Computed values

| Formula | Space group | Theory | Formation energy from the elements [eV per atom] |
|---|---|---|---|
| Zr2Co2SnTe | R3m, No. 160 | r²SCAN+rVV10 | -0.7 |
| NdLuTi2O7 | Ima2, No. 46 | r²SCAN+U | -3.6 |
| WRh2 | Cmcm | PBEsol | -0.2 |
| Be3Ti4N6 | R3m, No. 160 | r2SCAN | -1.6 |
| ZnGa2SnP4 | I-42m, No. 121 | r2SCAN | -0.4 |
| WAl | P4/nmm, No. 129 | PBEsol | -0.1 |
| Nb3Re4Al2 | I4/mmm, No. 139 | r2SCAN | -0.4 |
| CdSnGeP2Cl2 | P3m1, No. 156 | r²SCANh | -0.6 |